Calculated properties

- Ge2Sn in Imm2: DFT-r2SCAN density 5.470 g/cm³, mean distance to the nearest neighbour 2.528 Å, lattice constant a 4.225 Å, lattice constant b 12.68 Å, lattice constant c 5.986 Å, mean distance from the Sn site to its 4 nearest neighbours 2.642 Å
- SnS2 (tin sulfide) in P42/mnm: DFT-PBEsol density 4.353 g/cm³, mean distance to the nearest neighbour 2.514 Å, lattice constant a 6.077 Å, lattice constant c 3.777 Å, mean distance from the S site to its 3 nearest neighbours 2.555 Å [measured: SnS2 (berndtite, P-3m1): density = 4.5 g/cm³ (synthetic)]
- In3GaTe4 (indium gallium telluride) in P3m1: PBE+D3(BJ) density 5.648 g/cm³, mean distance to the nearest neighbour 2.761 Å, lattice constant a 4.250 Å, lattice constant c 17.38 Å, mean distance from the Te site to its 3 nearest neighbours 2.818 Å
- Mg3Cu3As4 (magnesium copper arsenide) in P-43m, +3% biaxial strain in the (001) plane: DFT-PBE density 4.462 g/cm³, mean distance to the nearest neighbour 2.545 Å, shortest distance from Mg to its first shell of neighbours 2.707 Å, longest distance from Mg to its first shell of neighbours 3.034 Å, strain normal to the (001) plane -3.409 %
- Ti4TeSe3 in P-6m2: DFT-PBE density 6.331 g/cm³, mean distance to the nearest neighbour 2.634 Å, lattice constant a 3.480 Å, lattice constant c 13.90 Å, mean distance from the Se site to its 6 nearest neighbours 2.617 Å
- VRe2Sn intermetallic in Ama2: DFT-PBE density 13.97 g/cm³, mean distance to the nearest neighbour 2.607 Å, lattice constant a 4.553 Å, lattice constant b 9.959 Å, lattice constant c 5.682 Å, mean distance from the Re site to its first shell of neighbours 2.794 Å
- ScAlN2 (scandium aluminum nitride) in P2/m: DFT-PBEsol density 4.232 g/cm³, mean distance to the nearest neighbour 2.103 Å, lattice constant a 5.236 Å, lattice constant b 3.031 Å, lattice constant c 10.03 Å, β of the conventional cell 99.91 °
- SiC in Iba2: DFT-r2SCAN density 3.309 g/cm³, mean distance to the nearest neighbour 1.758 Å, lattice constant a 5.402 Å, lattice constant b 5.520 Å, lattice constant c 5.398 Å, mean distance from the C site to its 4 nearest neighbours 1.863 Å [measured: SiC (phase not stated): density = 3.17 g/cm³ (298 K, synthetic)]
- MoAg in Pm-3m: DFT-PBEsol density 10.56 g/cm³, mean distance to the nearest neighbour 2.751 Å, lattice constant a 3.176 Å, shortest distance from Mo to another atom 2.751 Å
- Ti2Cl3Br3 in Pm: PBE+D3(BJ) density 3.533 g/cm³, mean distance to the nearest neighbour 2.458 Å, lattice constant a 6.457 Å, lattice constant b 5.790 Å, lattice constant c 11.11 Å, β of the conventional cell 91.50 °
- Mg3Hf2O7 (magnesium hafnium oxide) in Cmc21: DFT-PBEsol density 6.724 g/cm³, mean distance to the nearest neighbour 2.018 Å, lattice constant a 18.48 Å, lattice constant b 5.325 Å, lattice constant c 5.440 Å, mean distance from the Hf site to its 6 nearest neighbours 2.074 Å
- TiV2NbSi8 (titanium vanadium niobium silicide) in Pmm2: DFT-r2SCAN density 4.711 g/cm³, mean distance to the nearest neighbour 2.475 Å, lattice constant a 3.462 Å, lattice constant b 3.556 Å, lattice constant c 13.38 Å, mean distance from the V site to its 10 nearest neighbours 2.589 Å